Computed values

Y2O3 (yttrium oxide) (R-3c)
functional: RPBE
remark: doubtful: it includes the strain energy of another functional's geometry
E_form: -3.37 eV per atom
experimental value: Y2O3 (cubic, Ia-3): formation enthalpy = -455.4 kcal/mol (298 K)

Pt5S4 (P2_1/c)
functional: r2SCAN
E_form: -0.42 eV per atom

BeGeAs2 (R3m)
functional: LDA
E_form: -0.08 eV per atom

spinel cadmium stannate
functional: LDA
remark: doubtful: it includes the strain energy of another functional's geometry
E_form: -1.45 eV per atom

In2Al3BN6 (Cm)
functional: LDA
remark: doubtful: it includes the strain energy of another functional's geometry
E_form: -0.99 eV per atom

half-Heusler HfPtGe
functional: LDA
E_form: -1.02 eV per atom

InSbSe3 (R3m)
functional: PBEsol+D3(BJ)
E_form: -0.38 eV per atom

In4P2AsSb (P-42m)
functional: PBE+D3(BJ)
E_form: -0.12 eV per atom

Sr2HfZrO6 (P4/m)
functional: MACE-MPA-0 (machine-learned potential)
E_form: -3.46 eV per atom

MgTiS3 (P1)
functional: PBEsol
E_form: -1.28 eV per atom

Ta2O5 (Cmmm)
functional: SevenNet-0 (machine-learned potential)
E_form: -2.89 eV per atom
experimental value: Ta2O5 (phase not stated): formation enthalpy = -489 kcal/mol, or -3.029 eV/atom (298 K)

Mn2SiO4 (manganese orthosilicate) (Fd-3m)
functional: MS2
remark: not the ground state; doubtful: it includes the strain energy of another functional's geometry
E_form: -2.13 eV per atom
experimental value: Mn2SiO4 (tephroite, Pnma): formation enthalpy = -413.5 kcal/mol (298 K)

RuNiSi2 (P2_1)
functional: PBE
E_form: -0.59 eV per atom

Nb2SC MAX phase (P63/mmc)
functional: MACE-MPA-0 (machine-learned potential)
E_form: -0.82 eV per atom

SrPbGe2O6 (P4/mmm)
functional: SevenNet-0 (machine-learned potential)
E_form: -1.79 eV per atom

Pb3ZrSn2O9 (Pmm2)
functional: LDA
remark: doubtful: it includes the strain energy of another functional's geometry
E_form: -2.14 eV per atom

YInN2 (R-3m)
functional: PET-MAD-S 1.6 (machine-learned potential)
E_form: -1.01 eV per atom

HfTaFe4 (P6_3mc)
functional: PBEsol
remark: doubtful: it includes the strain energy of another functional's geometry
E_form: -0.27 eV per atom

Ag4GeSiSb4 (Amm2)
functional: PBE
E_form: 0.27 eV per atom

Ge2Sb2S5 (Cm)
functional: r2SCAN
E_form: -0.20 eV per atom

Mn6FePd (Pm-3)
functional: PBEsol
remark: not the ground state; doubtful: it includes the strain energy of another functional's geometry
E_form: 0.15 eV per atom

Cr5B2Si (I4/mcm)
functional: PET-OMat-S (machine-learned potential)
E_form: -0.40 eV per atom

In3Ga2Sb3As2 (Imm2)
functional: r2SCAN
remark: doubtful: it includes the strain energy of another functional's geometry
E_form: -0.27 eV per atom

BaAl2SnO6 (I-42m)
functional: revTPSS
E_form: -2.44 eV per atom